Simulation summary

Crystal	Case	Theory	Remark	IAO partial charge on Ga in the ground state [e]
Al$_{2}$O$_{3}$/Al$_{0.25}$Ga$_{0.75}$N(0001) stack	Ga atom (bonded to 4 N at 1.92 to 1.97 Å; 3.7 Å from the defect's centre; 4.1 Å into the Al0.25Ga0.75N from the interface at the N face (000-1) of Al0.25Ga0.75N) at interstitial H (charge -1; 4.8 Å into the Al0.25Ga0.75N from the interface at the N face (000-1) of Al0.25Ga0.75N) in a stack	HSE06	one small model of the interface; the glass has partly ordered	0.85